Simulation summary

1. wurtzite ZnO (space group No. 186), Mo(Zn) defect, net spin moment: 0 μB for charge +4, 1 μB for charge +3: HSE06 + one-dimensional multiphonon theory (remark: an unsure charge correction; from an extrapolated curve; other routes probably dominate; such values missed their lab check badly, and real capture can be far faster) direct nonradiative multiphonon electron capture cross section at T = 300 K, initial charge state +4 5e-19 cm², direct nonradiative multiphonon electron capture cross section at T = 150 K, initial charge state +4 1.3e-19 cm², direct nonradiative multiphonon electron capture cross section at T = 450 K, initial charge state +4 1.3e-18 cm², electron capture coefficient Cn at 300 K by direct multiphonon capture, initial charge state +4 1.2e-11 cm³/s, local Arrhenius activation energy of the electron-capture cross-section σn at about 300 K, trap charge +4 before capture 0.06 eV
2. diamond cubic Si (space group No. 227), nearest-neighbor S(Si)–Pt(Si) pair, net spin moment: 0 μB for charge +2, 1 μB for charge +1: DD-r2SCAN + one-dimensional multiphonon theory with HSE06 coupling (remark: the carrier changes its orbital on the way; such values missed their lab check badly, and real capture can be far faster) σp(T = 300 K) for direct multiphonon capture of a hole at a defect of charge +1 7.2e-17 cm²
3. monoclinic HfO₂ (space group No. 14), nearest-neighbor La(Hf)–C(O) pair, at the O site with 3 Hf neighbors (average distance 2.08 Å), spin moment 0 μB in the +3 charge state and 1 μB in the +2 charge state: HISS + one-dimensional multiphonon theory with HSE06 coupling (remark: it has rearranged away from the named sites; from an extrapolated curve; other routes probably dominate; depends on where the coupling is taken; such values missed their lab check badly, and real capture can be far faster) direct nonradiative multiphonon electron capture cross section at T = 300 K, initial charge state +3 2e-22 cm²
4. wurtzite GaN (space group P63mc), Li on Ga's site next to Mg on Ga's site, net spin 1 μB at charge -2 and 0 μB at charge -3: r2SCAN + one-dimensional multiphonon theory with HSE06 coupling (remark: the pair isn't bound at some charges; such values missed their lab check badly, and real capture can be far faster) direct nonradiative multiphonon electron capture cross section at T = 300 K, initial charge state -2 9.9e-20 cm²
5. β-Si₃N₄ (space group No. 176), nearest-neighbor Hᵢ–Al(Si) pair, M_tot = 0 μ_B at q = 0, M_tot = 1 μ_B at q = -1, metastable state at q = -1: DD-r2SCAN + one-dimensional multiphonon theory with HSE06 coupling (remark: one charge is never the lowest (negative U); from an extrapolated curve; such values missed their lab check badly, and real capture can be far faster) direct nonradiative multiphonon electron capture cross section at T = 300 K, initial charge state 0 2.1e-15 cm²
6. HfSiO₄ (space group No. 141), Bi(Hf) defect, net spin moment: 0 μB for charge +1, 1 μB for charge 0: HSE06 + one-dimensional multiphonon theory (remark: other routes probably dominate; depends on where the coupling is taken; such values missed their lab check badly, and real capture can be far faster) σp(T = 300 K) for direct multiphonon capture of a hole at a defect of charge 0 6.1e-20 cm², σp(T = 150 K) for direct multiphonon capture of a hole at a defect of charge 0 5.5e-20 cm², σp(T = 450 K) for direct multiphonon capture of a hole at a defect of charge 0 9.1e-20 cm², hole trapping coefficient at 300 K via direct multiphonon emission, trap charge state 0 prior to capture 3.7e-13 cm³/s, thermal activation energy of σp near 300 K, hole capture by the defect in charge state 0 0.02 eV
7. monoclinic ZrO2 (space group P21/c), As on O's site, on the O site with 3 Zr neighbours at a mean 2.09 Å, net spin 0 μB at charge +5 and 1 μB at charge +4, in a metastable form at charge +4: DD-r2SCAN + one-dimensional multiphonon theory with HSE06 coupling (remark: it has rearranged away from the named sites; one charge is never the lowest (negative U); from an extrapolated curve; other routes probably dominate; depends on where the coupling is taken; such values missed their lab check badly, and real capture can be far faster) direct nonradiative multiphonon electron capture cross section at T = 300 K, initial charge state +5 1.6e-20 cm²
8. 4H-SiC, nearest-neighbor P(Si)–C(Si) pair, Si(k) and Si(k) sites, total magnetization 1 μ_B (q = 0) and 0 μ_B (q = -1): DD-r2SCAN + one-dimensional multiphonon theory with HSE06 coupling (remark: one charge is never the lowest (negative U); from an extrapolated curve; other routes probably dominate; such values missed their lab check badly, and real capture can be far faster) σp(T = 300 K) for direct multiphonon capture of a hole at a defect of charge -1 2.1e-22 cm²
9. alpha-quartz SiO₂, nearest-neighbor v(O)–Ge(Si) pair, M_tot = 1 μ_B at q = +1, M_tot = 0 μ_B at q = 0, metastable state at q = 0: r2SCAN + one-dimensional multiphonon theory with HSE06 coupling (remark: one charge is never the lowest (negative U); other routes probably dominate; such values missed their lab check badly, and real capture can be far faster) direct nonradiative multiphonon electron capture cross section at T = 300 K, initial charge state +1 1.1e-21 cm²
10. HfZrO₄ (space group No. 7), Ta(Hf) defect, net spin moment: 2 μB for charge -1, 1 μB for charge -2: DD-r2SCAN + one-dimensional multiphonon theory with HSE06 coupling (remark: one charge is never the lowest (negative U); from an extrapolated curve; such values missed their lab check badly, and real capture can be far faster) direct nonradiative multiphonon electron capture cross section at T = 300 K, initial charge state -1 1.2e-20 cm²
11. wurtzite AlN (space group No. 186), nearest-neighbor v(N)–Hf(Al) pair, net spin moment: 1 μB for charge -1, 0 μB for charge -2: HSE06 + one-dimensional multiphonon theory (remark: other routes probably dominate; such values missed their lab check badly, and real capture can be far faster) direct nonradiative multiphonon electron capture cross section at T = 300 K, initial charge state -1 4.1e-21 cm², direct nonradiative multiphonon electron capture cross section at T = 150 K, initial charge state -1 9.9e-22 cm², direct nonradiative multiphonon electron capture cross section at T = 450 K, initial charge state -1 7.5e-21 cm², electron capture coefficient Cn at 300 K by direct multiphonon capture, initial charge state -1 8.8e-14 cm³/s, local Arrhenius activation energy of the electron-capture cross-section σn at about 300 K, trap charge -1 before capture 0.04 eV
12. beta-Ga2O3 (space group C2/m), S on O's site next to a vacancy of Ga, on the Ga site with 4 O neighbours at a mean 1.84 Å and the O site with 3 Ga neighbours at a mean 1.87 Å, net spin 0 μB at charge +3 and 1 μB at charge +2: HISS + one-dimensional multiphonon theory with HSE06 coupling (remark: it has rearranged away from the named sites; the same atoms are lower as another defect; one charge is never the lowest (negative U); from an extrapolated curve; near or past the s-wave limit, so it only shows fast capture; such values missed their lab check badly, and real capture can be far faster) direct nonradiative multiphonon electron capture cross section at T = 300 K, initial charge state +3 8.3e-13 cm²
13. bixbyite In2O3 (space group Ia-3), C on O's site next to interstitial H, net spin 1 μB at charge 0 and 0 μB at charge -1: DD-r2SCAN + one-dimensional multiphonon theory with HSE06 coupling (remark: one charge is never the lowest (negative U); the carrier changes its orbital on the way; the host also self-traps holes; from an extrapolated curve; other routes probably dominate; such values missed their lab check badly, and real capture can be far faster) σp(T = 300 K) for direct multiphonon capture of a hole at a defect of charge -1 5.6e-24 cm²
14. rutile SnO2 (space group #136), Re on the Sn site, net spin 0 μB at charge +3 and 1 μB at charge +2: DD-r2SCAN + one-dimensional multiphonon theory with HSE06 coupling (remark: the repulsion is overstated; such values missed their lab check badly, and real capture can be far faster) σp(T = 300 K) for direct multiphonon capture of a hole at a defect of charge +2 4e-23 cm²
15. argutite (GeO₂), Ir(Ge) defect, net spin moment: 1 μB for charge 0, 0 μB for charge -1: r2SCAN + one-dimensional multiphonon theory with HSE06 coupling (remark: other routes probably dominate; such values missed their lab check badly, and real capture can be far faster) direct nonradiative multiphonon electron capture cross section at T = 300 K, initial charge state 0 7.2e-24 cm², σp(T = 300 K) for direct multiphonon capture of a hole at a defect of charge -1 1.1e-18 cm²
16. alpha-Al₂O₃, nearest-neighbor v(O)–Mg(Al) pair, net spin moment: 0 μB for charge +1, 1 μB for charge 0: HSE06 + one-dimensional multiphonon theory (remark: from an extrapolated curve; other routes probably dominate; such values missed their lab check badly, and real capture can be far faster) direct nonradiative multiphonon electron capture cross section at T = 300 K, initial charge state +1 2e-21 cm², direct nonradiative multiphonon electron capture cross section at T = 150 K, initial charge state +1 9e-22 cm², direct nonradiative multiphonon electron capture cross section at T = 450 K, initial charge state +1 1.1e-20 cm², electron capture coefficient Cn at 300 K by direct multiphonon capture, initial charge state +1 3.7e-14 cm³/s, local Arrhenius activation energy of the electron-capture cross-section σn at about 300 K, trap charge +1 before capture 0.08 eV
17. BN (space group F-43m), B on N's site, net spin 1 μB at charge +1 and 2 μB at charge 0: r2SCAN + one-dimensional multiphonon theory with HSE06 coupling (remark: the spin is unsure; from an extrapolated curve; other routes probably dominate; such values missed their lab check badly, and real capture can be far faster) direct nonradiative multiphonon electron capture cross section at T = 300 K, initial charge state +1 1.6e-23 cm²
18. anatase TiO₂ (space group No. 141), Mg(Ti) defect, net spin moment: 1 μB for charge -1, 0 μB for charge -2: DD-r2SCAN + one-dimensional multiphonon theory with HSE06 coupling (remark: one charge is never the lowest (negative U); other routes probably dominate; such values missed their lab check badly, and real capture can be far faster) direct nonradiative multiphonon electron capture cross section at T = 300 K, initial charge state -1 8.3e-22 cm²
19. 3C-GaP, Cu(Ga) defect, net spin moment: 1 μB for charge -1, 0 μB for charge -2: HSE06 + one-dimensional multiphonon theory (remark: from an extrapolated curve; other routes probably dominate; such values missed their lab check badly, and real capture can be far faster) σp(T = 300 K) for direct multiphonon capture of a hole at a defect of charge -2 7.2e-22 cm², σp(T = 150 K) for direct multiphonon capture of a hole at a defect of charge -2 8.9e-24 cm², σp(T = 450 K) for direct multiphonon capture of a hole at a defect of charge -2 2.6e-20 cm², hole trapping coefficient at 300 K via direct multiphonon emission, trap charge state -2 prior to capture 1e-14 cm³/s, thermal activation energy of σp near 300 K, hole capture by the defect in charge state -2 0.21 eV
20. zinc-blende ZnS (space group F-43m), vacancy of S, net spin 1 μB at charge +1 and 0 μB at charge 0: DD-r2SCAN + one-dimensional multiphonon theory with HSE06 coupling (remark: one charge is never the lowest (negative U); one vibration describes it poorly; other routes probably dominate; such values missed their lab check badly, and real capture can be far faster) direct nonradiative multiphonon electron capture cross section at T = 300 K, initial charge state +1 6.3e-18 cm²
21. hexagonal La2O3 (space group P-3m1), Cr on La's site, net spin 1 μB at charge +2 and 2 μB at charge +1: HISS + one-dimensional multiphonon theory with HSE06 coupling (remark: the host also self-traps holes; such values missed their lab check badly, and real capture can be far faster) σp(T = 300 K) for direct multiphonon capture of a hole at a defect of charge +1 3e-17 cm²
22. Si2N2O (space group Cmc21), Sc on Si's site, net spin 2 μB at charge +1 and 1 μB at charge 0: HISS + one-dimensional multiphonon theory with HSE06 coupling (remark: near or past the s-wave limit, so it only shows fast capture; such values missed their lab check badly, and real capture can be far faster) σp(T = 300 K) for direct multiphonon capture of a hole at a defect of charge 0 8.5e-15 cm²
23. cubic Sc₂O₃, N(O) defect, net spin moment: 2 μB for charge +3, 1 μB for charge +2: HISS + one-dimensional multiphonon theory with HSE06 coupling (remark: one charge is never the lowest (negative U); the repulsion is overstated; such values missed their lab check badly, and real capture can be far faster) σp(T = 300 K) for direct multiphonon capture of a hole at a defect of charge +2 5.4e-20 cm²
24. tetragonal SrTiO₃, Ag(Ti) defect, net spin moment: 2 μB for charge -1, 1 μB for charge -2: HSE06 + one-dimensional multiphonon theory (remark: the carrier changes its orbital on the way; depends on the cell's size; may include a distortion of the host itself; other routes probably dominate; depends on where the coupling is taken; such values missed their lab check badly, and real capture can be far faster) σp(T = 300 K) for direct multiphonon capture of a hole at a defect of charge -2 5.4e-17 cm², σp(T = 150 K) for direct multiphonon capture of a hole at a defect of charge -2 3.6e-17 cm², σp(T = 450 K) for direct multiphonon capture of a hole at a defect of charge -2 7.4e-17 cm², hole trapping coefficient at 300 K via direct multiphonon emission, trap charge state -2 prior to capture 3.5e-10 cm³/s, thermal activation energy of σp near 300 K, hole capture by the defect in charge state -2 0.02 eV